Calculated properties

## AlBr2 on Al-terminated D0₂₃-ZrAl3(110)
rev-vdW-DF2 results
remark: this method missed its lab check
formation energy E_f with respect to solid aluminum and gaseous HBr and H2: -3.56 eV

## bare GaN(10-10) surface, ordered monolayer of the thiol C11H22S (R-SH → RS* + H*, R = undec-10-enyl, H* on a surface anion), 2-molecule cell, 4.06 molecules/nm²
optB88-vdW on rev-vdW-DF2 geometries results
remark: not checked against measurements
energy change per molecule on reaction of the gas with the uncoated surface (negative if energy is released): -3.93 eV

## [Co(C3H4N2)2(OH)(H2O)3]+ in aqueous media, octahedral, quartet, ligand bound by 2 ring N, protonated at ring N ×2; ligand, in any protonation state: pyrazole
B3LYP-D4/C-PCM with no outer waters results
highest harmonic frequency: 3835 cm^-1

## cassiterite (SnO2), Sc_Sn center, total magnetic moment 1 μB for q = 0 and 0 μB for q = -1
r2SCAN meta-GGA results
remark: depends on the cell's size; this method missed its lab check
charge-state transition level (−1/0) referenced to the VBM: 0.11 eV
charge-state transition level (−1/0) under the CBM: 1.67 eV

## polar orthorhombic HfO2 (space group 29) with cation-site Sc at 6.25% and compensating O vacancies on 1.56% of the O sublattice, -3% biaxially strained (111) film, disorder represented by a single Hf30Sc2O63 SQS, concerted polarization flip along the tetragonal pathway
r2SCAN+rVV10 results
remark: this method missed its lab check; real films switch at far lower fields
homogeneous-switching coercive field from the path's steepest slope, forward: 11.2 MV/cm
Ec,int from the path's maximum slope, backward direction: 9.2 MV/cm

## cubic ZnS, Gd_Zn center, using elemental reference phases for the atomic chemical potentials
rev-vdW-DF2 with HSE06 band edges results
remark: the guest's 4f shell is frozen; not checked against measurements
defect formation energy E^f for a mid-gap Fermi level: -1.39 eV
preferred defect charge q with the electron chemical potential at mid-gap: 1 e

## phosphorus at the Σ9 (114)[1-10] symmetric tilt grain boundary in fcc copper, solute on the Cu site 1.0 Å away from the interface plane, boundary area of 1.08 nm² per solute atom
r2SCAN meta-GGA results
remark: this method missed its lab check
solute binding energy relative to a substitutional site in bulk Cu, negative if bound: -0.16 eV

## adsorbate-free Pt (111) facet, N atom (in N2; bonded to N) of reacted N2O (split into N2 (on Pt) and O (on Pt)), surface coverage 0.94 nm⁻²
RPBE ΔSCF on r2SCAN+rVV10 geometries results
remark: not checked against measurements; other products may be lower
core-level N 1s binding-energy shift (relative to N bonded to N and O in gaseous N2O, after adding the adsorbate-free surface's work function): -7.42 eV

## sinoite (Si2N2O), Al_Si-Al_Si pair, charge +1, spin 3/2, about C1 symmetry, nucleus: N with 2 Si at 1.77 to 1.78 Å and 1 Al at 1.89 Å, 2.91 Å from the atom with the most spin
r2SCAN on HSE06 geometries results
remark: in a test radical the isotropic part was over 25% off the all-electron value
¹⁴N Fermi contact hyperfine constant: 12.2 MHz
axial part b of the ¹⁴N hyperfine interaction (A∥ = a_iso + 2b): 10.1 MHz

## Al-for-Ge substitution in suspended single-layer GeS with puckered (phosphorene-like) structure
HSE06 hybrid DFT results
favored charge state with the Fermi energy at the gap centre: 0.00 e
highest thermodynamically stable charge state: 1 e
lower end of the range of stable charges: -1 e

## O vacancy near the interface of Al2O3/SiO2 on Si(001), amorphous SiO2 at its second interface with Al2O3 (interface 3), 2.2 Å into the SiO2, site with 1 bonds to Al and 1 to Si
TASK results
remark: one site in one model; one charge is only metastable; the same calculation in HSE06 missed its lab check
energy of the +2/+1 charge transition level above the valence-band maximum of silicon: -0.38 eV
energy of the +2/0 charge transition level above the valence-band maximum of silicon: -0.93 eV
energy of the +1/0 charge transition level above the valence-band maximum of silicon: -1.48 eV

## substitutional V on the W site in amorphous W2C, average over sites
RPBE on r2SCAN geometries results
remark: not checked against measurements; a learned potential made the glass; sites were chosen for an easy hop of the host's atom
defect-pair binding energy with a neighbouring V_W (positive: attractive, negative: repulsive): -0.12 eV
migration barrier into a neighboring W vacancy: 0.65 eV
ΔEa vs W self-diffusion, vacancy hop (barrier difference − binding): -0.04 eV

## hydroxylated hexagonal La2O3(0001) with a surface OH concentration of 10.0 × 10¹⁴ cm⁻², surface O atom (bonded to 2 H and La; donating 2 H bonds to O; 0.5 Å above the adsorbate-free surface's top heavy atom) beside reacted acetylacetone (enol) (split into C5H7O2 (on La) and H (on O)), surface coverage 0.83 nm⁻²
PBEsol ΔSCF on r2SCAN+rVV10 geometries results
remark: its lab check passed, but had no case like this; one of several forms of this termination; the surface is metastable, as it has a lower form; other products may be lower; a little less sure, as it converged slowly
O 1s core-level binding energy (CLBE, from the surface's pre-adsorption vacuum level, aligned to one measured peak): 536.25 eV

## α-cristobalite SiO2(101) with a single-silanol density of 4.9 nm⁻², band of the symmetric C-H stretch of CH3 bonded to O (3 modes per cell) at the reacting site before the step O-Hf(OMe)3* + H2S → O-Hf(OMe)2(SH)* + MeOH (earlier: Hf(OMe)4 monomer binds at O-H and loses OMe as MeOH), A_cell = 1.6 nm²
rev-vdW-DF2 results
remark: such values missed their lab check in r2SCAN+rVV10
intensity-weighted mean harmonic frequency: 2906 cm^-1

## cubic CaF2 [Fm-3m, cubic], F_i-v_Ca pair, q = -1, C3v
r2SCAN meta-GGA results
remark: the structure may be metastable in r2SCAN
F-F bond distance at the defect site: 1.412 Å
total magnetic moment (spin contribution): 0 μ_B

## a-InGaO (In:Ga = 2:1), In atom (bonded to 5 O; to 6 O without the defect; 2.58 Å from the defect) at an O vacancy holding one H (charge -1; as H on metal; the missing O was bonded to 4 In; nearest metals In at 2.0 Å, In at 2.2 Å, In at 2.4 Å, In at 2.6 Å and Ga at 3.4 Å)
r2SCAN meta-GGA results
remark: not checked against measurements; a learned potential made the glass; it may ionize in a larger cell; metals trap two of the electrons, and in HSE06 such forms are almost never as stable as charge +1; includes a lasting rearrangement of the glass; without the cell's charged background, about 0.2 eV higher per unit of positive charge; with the core hole its sign may differ
initial-state In 1s binding energy relative to the average for indium in the defect-free film: 0.21 eV
In 1s BE shift (initial state only, same atom, defective minus pristine): 0.27 eV

## W replacing Ni at the coincidence interface of NiAl(110) with O-terminated α-quartz SiO2(0001), Γ = 1/1.74 atoms/nm², 15:8 interface supercell, twisted by 30°, SiO2 lattice strained 2.9% and 0.8%
RPBE results
remark: the same calculation in r2SCAN missed its lab check; an idealized interface, with no sites tried inside the SiO2; the partner has distorted; the conductor would break within itself first; the fracture surfaces are metastable; the bare oxygen-rich face may have a lower form
ΔW_sep per solute atom (Rice-Wang), solute on the NiAl fracture surface, negative for embrittlement: 0.25 eV

## amorphous In-Ga-Zn-O (In:Ga:Zn = 2:3:1), In atom (bonded to 6 O; to 5 O without the defect; 2.66 Å from the defect) at interstitial H (charge +1; as a hydroxyl; nearest metals Ga at 2.6 Å, In at 2.7 Å, In at 2.7 Å, Zn at 3.2 Å and Ga at 3.2 Å)
r2SCAN meta-GGA results
remark: such values missed their lab check, which had only other elements; a learned potential made the glass; includes a lasting rearrangement of the glass
quadrupole coupling constant C_Q of ¹¹⁵In: -278 MHz
EFG asymmetry parameter η: 0.81

## reaction Ti(N(CH3)2)2Cl2(g) + 2 SiHCl3(g) + 2 H2(g) → TiSi2(s) + 2 CH3NCH2(g) + 8 HCl(g)
CCSD(T) with measured sublimation enthalpies and rev-vdW-DF2's formation energy of the solid results
ΔH_rxn(298 K): 8.16 eV

## β-Si3N4(0001) with 6.0 NH2 and 6.0 NH per nm², after 4.0 exchanges per nm² of NH2 for F, one impact of a neutral 50 eV Ar atom, incident along the normal, on a line that passes 1.43 Å from F 0.2 Å below the top and 1.64 Å from H 0.8 Å below the top, slab at 0 K, at the moment of the greatest force on the projectile
r2SCAN meta-GGA results
remark: not checked against measurements; one trajectory, not a mean
potential energy V (zero for the slab at rest with the projectile far away): 20.60 eV

## the product complex of the gas-phase protolysis Rh(NH2)F5 + NH3 → Rh(NH2)2F4 + HF, doublet
ωB97X-D3(BJ) results
remark: spin-contaminated
entropy with respect to the infinitely separated reactants (298 K, 1 bar): -133.3 J/(mol K)
d(F–H) of the additional bond between the reactants: 1.53 Å
Mayer bond order (MBO) of the additional F–H bond linking the reactants: 0.13
total Hirshfeld charge of the reactant 1 fragment: -0.40 e
integrated spin density on the atoms of reactant 1: 1.93

## homogeneous gas reaction in which WH3Cl2 and BH3 swap ligands to yield WH4Cl and BH2Cl
ωB97M-V//ωB97X-D3(BJ) results
remark: not checked against measurements; strong spin-orbit coupling is left out
enthalpy change of the reaction at 298 K: 50.5 kJ/mol
reaction Gibbs free energy (T = 100 °C, p = 1 bar): 43.5 kJ/mol
reaction Gibbs free energy (T = 200 °C, p = 1 bar): 41.5 kJ/mol
reaction Gibbs free energy (T = 300 °C, p = 1 bar): 39.5 kJ/mol
reaction Gibbs free energy (T = 400 °C, p = 1 bar): 37.4 kJ/mol

## the gas-phase ligand exchange SiH(N(CH3)2)3 + BH3 → SiH2(N(CH3)2)2 + BH2N(CH3)2
ωB97X-D3(BJ) results
ΔS‡ (298 K, 1 bar, singlet path, vs. separated reactants): -161.0 J/(mol K)
ZPE contribution to ΔH‡ relative to the separated reactants on the singlet surface: 17.6 kJ/mol

## ferroelectric Pca2_1 Hf0.5Zr0.5O2(001) film sandwiched between Mo(110) electrodes under short-circuit conditions, 8-cation-layer film, cation-ordered, strained bcc Mo electrodes matching the film, abrupt single domain, cubic fluorite taken as zero polarization, Ti in place of Mo in the top electrode's first plane, the top interface at the head of P
r2SCAN+rVV10 results
remark: not checked against measurements; a band edge is near the Fermi level in r2SCAN+rVV10, so carriers may spill into the film
out-of-plane polarization at the film center normalized to the bulk value: 78 %